Computed values

[r2SCAN-D4/SMD//B3LYP-D4] Ge-O bond breaking in the cluster Ge(GeH₃)₃-OGeH₃, modelling the native oxide of germanium, by HF₂⁻ in aqueous solution, 1 M etchant, 3 more waters treated explicitly, associative channel (remark: this method missed its lab check): Gibbs free energy of the reactant complex relative to the separated reactants at 25 °C = 20.2 kJ/mol, G(adduct intermediate) − G(separated reactants) at 25 °C = 40.2 kJ/mol, Gibbs energy of the second transition state relative to the separated reactants (Ge-F forms, Ge-O breaks and H transfer, 25 °C) = 65.4 kJ/mol, ΔG of the product complex vs. separated reactants (25 °C) = 17.0 kJ/mol
[rev-vdW-DF2] the reaction H2* → 2 H* on Al/Sc-terminated Al3Sc(111) precovered with 8.6 Cl per nm², 1.16 nm² cell: length of the breaking H-H bond at the TS = 1.15 Å, modulus of the imaginary harmonic frequency of the transition structure on a rigid slab = 1203 1/cm, Bader charge on the adsorbate in the transition state (net) = -0.72 e, ZPVE correction to the forward barrier height = -0.02 eV
[one-shot HSE06 on r2SCAN+rVV10 orbitals and geometries] a free-standing (100) film of 6 cation layers cut from polar orthorhombic (Pca21) ZrO2, polar axis c, 1×2 cell, bare, doped with 2 Ga for Zr and 1 O vacancy per 51 Å² cell, dopants in the second cation layer (remark: not checked against measurements; includes the doped film's leaving its phase; the k-mesh can miss a band edge): ionisation potential of the dopant-side surface = 8.25 eV, ionization energy at the surface far from the dopants = 8.26 eV, depth of the conduction band minimum below the vacuum level of the face near the dopants = 3.07 eV, electron affinity of the far surface = 3.08 eV, calculated energy band gap (counting any surface states) = 5.2 eV
[transition-state theory on RPBE with r2SCAN+rVV10's prefactor] a single Pd adatom at an A step (with a square microfacet) of Os(0001) (remark: the same calculation in r2SCAN+rVV10 missed its lab check on barriers): step-down hop rate per path at 25 °C = 93000 s⁻¹, step-down hop rate per path at 100 °C = 2.8e+06 s⁻¹, step-down hop rate per path at 250 °C = 1.3e+08 s⁻¹, step-down hop rate per path at 400 °C = 1.2e+09 s⁻¹
[DFT-LDA] layered hexagonal phase of AlN containing strontium at 8.33% and germanium at 8.33% of the cation sites, constrained to stay flat, stress-free, Al₄₀Sr₄Ge₄N₄₈ SQS supercell, one configuration (remark: not checked against measurements): energy relative to the wurtzite phase = 274.5 meV per formula unit
[r2SCAN+rVV10] wz-AlN with Hf and compensating vacancies on 6.25% and 2.08% of the cation lattice sites, respectively, (0001) film, +3% biaxial strain, Al₄₄Hf₃N₄₈ SQS cell, homogeneous polarization switching via the h-BN-like structure: cell volume per cation at the saddle point = 19.56 Å^3, c/a ratio at the transition state = 1.337, calculated energy band gap (at the transition state) = 3.3 eV
[r2SCAN ΔSCF] amorphous In-Ga-Zn oxide (In:Ga:Zn = 3:1:1), O atom (neighbours Zn at 2.07 Å (which has 4 O), In at 2.10 Å (5 O), In at 2.27 Å (4 O), In at 2.29 Å (6 O); 1.7 Å from the defect) at an O vacancy (charge +2; the missing O was bonded to 2 In and 2 Zn; nearest metals In at 2.0 Å, In at 2.2 Å, Zn at 2.6 Å, Zn at 2.9 Å and Zn at 3.1 Å) (remark: not checked against measurements; a learned potential made the glass; includes a lasting rearrangement of the glass; without the cell's charged background, about 0.2 eV higher per unit of positive charge): O 1s core-level binding energy shift relative to the O average in the defect-free film = 0.55 eV
[G0W0@ωB97X-D3(BJ)//ωB97X-D3(BJ)] gaseous HfF2Cl, name: chlorodifluorohafnium (remark: not checked against measurements): IE of occupied level 1, numbered from the top with degenerate levels merged = 8.2 eV, IE of occupied level 2, numbered from the top with degenerate levels merged = 12.5 eV, IE of occupied level 3, numbered from the top with degenerate levels merged = 13.4 eV, IE of occupied level 4, numbered from the top with degenerate levels merged = 15.2 eV, IE of occupied level 5, numbered from the top with degenerate levels merged = 15.6 eV, IE of occupied level 6, numbered from the top with degenerate levels merged = 16.0 eV
[rev-vdW-DF2] HCOOH on Mo(110) with 4.5 preadsorbed N(CH₃)₂ per nm², 1.12 nm² of surface per periodic cell (remark: the layer rearranges into a higher form than its reference, and a lower one may exist): net Bader charge of the adsorbate = -0.99 e, adsorption-induced work function shift Δφ = -0.16 eV, highest harmonic vibrational frequency of the adsorbate = 3530 1/cm
[r2SCAN with half a core hole] a-Ga-Zn-O (cation ratio Ga:Zn = 5:1), O atom (neighbours Ga at 1.84 Å (which has 4 O), Ga at 1.90 Å (5 O), Ga at 2.05 Å (5 O)), pristine structure from quench run 8, 1 eV line broadening, absolute energy scale set by the measured peak of ZnO (remark: such values missed their lab check; a learned potential made the glass): O K-edge absorption threshold (taken at a cross-section of 0.25 Mb) = 532.52 eV, spectral centroid Ec of the oxygen K-edge absorption in the range 528 to 548 eV = 539.28 eV, O K-edge NEXAFS peak position (1st of 4) = 535.4 eV, energy of the 2nd of 4 peaks in the O K-edge XANES = 540.3 eV, energy of the 3rd of 4 peaks in the O K-edge XAS spectrum = 542.5 eV, photon energy of the 4th of 4 absorption maxima at the oxygen K edge = 545.8 eV
[HSE06 ΔSCF on r2SCAN+rVV10 geometries] amorphous InGaZnO4 with 6.9 OH per nm², surface O atom (bonded to Ga and In, and to Ta of the adsorbate; 0.6 Å below the adsorbate-free surface's top heavy atom) beside the adsorbed product of the step O-H* + O-Ta(NMe2)4* → (O)2Ta(NMe2)3* + HNMe2 (earlier: Ta(NMe2)5 binds at O-H and loses NMe2 as HNMe2), coverage 0.86 per nm² (remark: its lab check passed, but had no case like this; one small patch, and a learned potential made the glass; the surface is metastable, as it has a lower form; the product may have lower forms): O 1s core-level binding energy (CLBE, from the surface's pre-adsorption vacuum level, aligned to one measured peak) = 535.56 eV, EB(O 1s) − EB(substrate O 1s) = 1.03 eV
[LAK on r2SCAN geometries] a-Ga-Zn-O (cation ratio Ga:Zn = 1:1), Ga atom (bonded to 4 O; 3.36 Å from the defect) at an O vacancy holding two H (charge +2; as one H on metal and a hydroxyl; the missing O was bonded to 2 Ga and 1 Zn; nearest metals Ga at 1.5 Å, Zn at 2.4 Å, Ga at 2.5 Å, Zn at 3.1 Å and Zn at 3.3 Å) (remark: such values missed their lab check; a learned potential made the glass): ⁷¹Ga quadrupole coupling constant (C_Q) = 15.3 MHz
[r²SCAN] Si (Fd3̄m), Ir_Si at a Lomer edge dislocation, Burgers vector 1/2⟨110⟩, line along ⟨110⟩, glide plane (001), core structure: 5/7 ring, one defect per 15.4 Å of line (remark: this method missed its lab check; may be much too strong, as the cell's other dislocations add to the shear; the crystal between the cell's cores is strongly sheared): binding energy to the dislocation (positive = attractive) for a mid-gap Fermi level, charge state -1 at the core and +1 in the bulk = 0.72 eV, Eb to the dislocation (q = +1, Eb > 0 attractive) = 0.29 eV, Eb to the dislocation (q = 0, Eb > 0 attractive) = 0.60 eV, Eb to the dislocation (q = -1, Eb > 0 attractive) = 1.15 eV
[HSE06 ΔSCF on r2SCAN+rVV10 geometries] bare (110)-oriented surface of rutile-structured TiO₂, N atom (in H3N2; bonded to H and N, and to Ti of the surface; accepting an H bond from O) of the adsorbed product of the step N2H4 → NHNH2* + H* (N2H4 dissociates at a bond to H), 0.87 nm⁻² coverage (remark: the product may have lower forms): N 1s core-level binding energy (CLBE, from the surface's pre-adsorption vacuum level, aligned to one measured peak) = 404.39 eV
[harmonic transition-state theory on rev-vdW-DF2] the reaction SiH3CH3* → SiH2CH3* + H* on Si-terminated NbSi2(10-12) precovered with 16.3 F per nm², 1.53 nm² cell (remark: this method missed its lab check on clean surfaces' barriers; the layer has a lower arrangement that the search missed; the surface itself rearranges; the layer rearranges into a higher form than its reference, and a lower one may exist; may include a further rebuilding of the surface): log10 of the reactive sticking probability at 300 °C, assuming no blocking by the layer = -15.0
[r²SCAN] InAs (F-43m), in uniaxial strain normal to (100), lateral lattice held: energy relative to the unstrained structure at 18% tensile strain = 202.3 meV per atom, energy relative to the unstrained structure at 21% tensile strain = 266.9 meV per atom, energy relative to the unstrained structure at 24% tensile strain = 337.4 meV per atom, energy relative to the unstrained structure at 27% tensile strain = 412.5 meV per atom, energy relative to the unstrained structure at 30% tensile strain = 491.1 meV per atom, energy relative to the unstrained structure at 33% tensile strain = 572.1 meV per atom
[HSE06-D3(BJ)//r2SCAN+rVV10] hydroxylated wz-ZnO ((101̄0)) with surface densities of 3.0 terminal OH, 3.0 bridging OH and 3.0 H₂O per nm², reaction O-H* + Ti(OiPr)4 → O-Ti(OiPr)3* + iPrOH (first ligand exchange), cell cross-section 1.34 nm² parallel to the surface (remark: r2SCAN+rVV10 missed its lab check on barriers; the path ends above the lowest product, and the step's own rise may be far lower): max(Ej − Ei) over all states i and later states j of the reaction path, including the desorbed state = 1.43 eV
[DD-PBE0 on HSE06 geometries] o-HfO₂ (Pca2₁), Sc_Hf–N_O center, charge +3, spin 1/2, on the O site with 3 Hf at a mean 2.10 Å, about C1 symmetry, nucleus: N with 2 O at 1.34 to 1.35 Å, 1 Sc at 2.29 Å and 1 Hf at 2.30 Å, part of the defect and with the most spin (remark: the electron may be partly the host's own): isotropic part of the nitrogen-14 hyperfine tensor = 30.3 MHz, ¹⁴N dipolar HFCC A_dip (A∥ = A_iso + 2A_dip) = 34.5 MHz, ¹⁴N quadrupole coupling constant e²qQ/h = 4.62 MHz, spin density integrated over the atom's Voronoi cell = 0.563 electrons
[r2SCAN-D4/SMD//B3LYP-D4] the aqueous cleavage of the Si-O bond of SiF-O at a corner of the cube Si8O12, whose other corners bear H (a cluster model of SiO2) by OH⁻, 3 further explicit waters, etchant at 1 mol/L, associative path (remark: this method missed its lab check; the change with temperature is unreliable): per-bond log10 TST rate (rate in s⁻¹) for 1 M etchant at T = 80 °C = 3.9
[DLPNO-CCSD(T)/CBS//B3LYP-D4 plus ωB97M-V/SMD solvation] breaking of the Si-N bond by F⁻(aq) in silicon nitride modeled as the cluster Si(OH)₃-NHSiH₃, 1 M etchant, 2 more waters treated explicitly, associative channel (remark: this method missed its lab check): Gibbs free energy of the reactant complex relative to the separated reactants at 25 °C = 1.7 kJ/mol, ΔG_TS1 relative to the sum of the isolated reactants (Si–F bond making, T = 25 °C) = 15.3 kJ/mol, relative free energy ΔG of the adduct IM1 at 25 °C (separated reactants taken as zero) = 9.8 kJ/mol, ΔG of TS2 vs. separated reactants (H transfer, 25 °C) = 51.5 kJ/mol, free energy of intermediate 2 (an adduct) with respect to the isolated reactants at 25 °C = 50.6 kJ/mol, ΔG(separated reactants → adduct IM3) at 25 °C = 35.9 kJ/mol
[r2SCAN ΔSCF on r2SCAN+rVV10 geometries] bare Si0.5Ge0.5(100), with buckled dimers (p(2×2)), C atom (in C9H17HfN2; bonded to 3 H and N; one of 4 alike) of reacted HfCp(NMe2)3 (split into C9H17HfN2 (on Ge) and C2H6N (on Si)), coverage 0.82 per nm² (remark: its lab check passed, but had no case like this; one random arrangement of the alloy; other products may be lower): C 1s core-level binding energy (CLBE, from the surface's pre-adsorption vacuum level, aligned to one measured peak) = 291.12 eV
[HSE06 on r2SCAN geometries] ZnSe (F4̄3m), copper interstitial at the Se-core 30-degree Shockley partial, Burgers vector 1/6⟨112⟩, line direction ⟨110⟩, glide plane (111), lowest-energy core found, one defect per 16.0 Å of line (remark: the same calculation in r2SCAN missed its lab check in Si; includes the potential of a charged line, which depends on the cell): Eb to the dislocation (q = +1, Eb > 0 attractive) = 1.53 eV
[r2SCAN on HSE06 geometries] hexagonal La₂O₃ (P3̄m1), Cr_La, charge -2, spin 5/2, about C1 symmetry, nucleus: O with 3 La at 2.35 to 2.36 Å and 1 Cr at 2.63 Å, 2.63 Å from the atom with the most spin (remark: this charge is never the stable one; the ground state is unsure): CQ(¹⁷O) = -1.71 MHz, spin density integrated over the atom's Voronoi cell = 0.044 electrons
[r2SCAN+rVV10] adsorbate-free Ta (110) facet, C atom (in CH3; bonded to 3 H, and to 3 Ta of the surface; one of 2 alike) of the adsorbed product of the step AlMe2* → AlMe* + Me* (earlier: AlMe3 monomer dissociates at its bond to Me), 0.81 nm⁻² coverage (remark: the product may have lower forms): shortest C-H bond distance = 1.10 Å, longest C–H bond = 1.13 Å, smallest r(C–Ta) to a substrate atom = 2.39 Å, distance from C to the farthest surface Ta atom bonded to it = 2.46 Å, height above the topmost non-hydrogen atom of the adsorbate-free surface = 1.7 Å